Computed values

harmonic transition-state theory on RPBE//rev-vdW-DF2 gives the reaction Zr(CH3O)(MeCp)2(CH3)* → Zr(CH3O)(MeCp)2(CH2)* + H* on Al-terminated D023-ZrAl3(110) (remark: the reactant is unbound in this method, so this means little) a log10 of the forward rate coefficient in s⁻¹ at 200 °C of 4.6, a log10 of the forward rate coefficient in s⁻¹ at 300 °C of 6.0 and a log10 of the forward rate coefficient in s⁻¹ at 400 °C of 7.0.